Computed values

Crystal  System  Theory  Remark  Reaction energy E_r for occupying the vacant O site from ½F2 (charge state going from 0 to +1, electron chemical potential at the CBM, negative if downhill) [eV]  Reaction energy E_r for occupying the vacant O site from ½F2 (charge state going from +2 to +1, electron chemical potential at the CBM, negative if downhill) [eV]
O-site F dopant in a-InGaZnO4  mean over 3 sites with 2 In + 1 Ga + 1 Zn around the replaced O  hybrid DFT (HSE06)  a learned potential made the glass; not checked against measurements  -4.55  -4.73